formula; space group; system; functional; remark; result
GaB3N2P2; Imm2; +0.8% biaxial strain parallel to (010); PBE+D3(BJ); -; volume 14.3 Å³ per atom
RbK2VO3; P2_13; -; r²SCAN; -; largest spin moment on one atom 0.000 μB
BaSrTiSnO6; P4mm; -; PBE; doubtful; hole mass (harmonic mean over directions) 1.285 m_e
MoTe2; -; nanosheet; PBE; without LO-TO splitting; highest zone-center phonon frequency 284 cm⁻¹